- Ba-Pd-Ag compound BaPd₂Ag (R-3m): r2SCAN meta-GGA EFG tensor eigenvalue Vzz for Ba -11.0 ×10²¹ V/m², EFG asymmetry parameter η at the Ba site 0.00, Ba quadrupolar coupling magnitude 62.7 MHz, highest zero-field quadrupole resonance frequency of the Ba nuclei 31.4 MHz, EFG tensor eigenvalue Vzz for Pd 12.0 ×10²¹ V/m², EFG asymmetry parameter η at the Pd site 0.00
- KCuAm2S4 (Cmcm): r2SCAN meta-GGA EFG tensor eigenvalue Vzz for K -0.49 ×10²¹ V/m², EFG asymmetry parameter η at the K site 0.56, K quadrupolar coupling magnitude 0.712 MHz, highest zero-field quadrupole resonance frequency of the K nuclei 0.374 MHz, EFG tensor eigenvalue Vzz for Cu -1.65 ×10²¹ V/m², EFG asymmetry parameter η at the Cu site 0.94
- copper molybdenum fluoride (CuMoF₆) (P-1): r²SCAN+U EFG tensor eigenvalue Vzz for Cu -20.4 ×10²¹ V/m², EFG asymmetry parameter η at the Cu site 0.92, Cu quadrupolar coupling magnitude 109 MHz, highest zero-field quadrupole resonance frequency of the Cu nuclei 61.4 MHz, EFG tensor eigenvalue Vzz for Mo -10.8 ×10²¹ V/m², EFG asymmetry parameter η at the Mo site 0.78
- Nb₄GaC₂As (P-6m2): r2SCAN meta-GGA EFG tensor eigenvalue Vzz for Ga -13.3 ×10²¹ V/m², EFG asymmetry parameter η at the Ga site 0.00, Ga quadrupolar coupling magnitude 55.0 MHz, highest zero-field quadrupole resonance frequency of the Ga nuclei 27.5 MHz, EFG tensor eigenvalue Vzz for C 0.14 ×10²¹ V/m², EFG asymmetry parameter η at the C site 0.00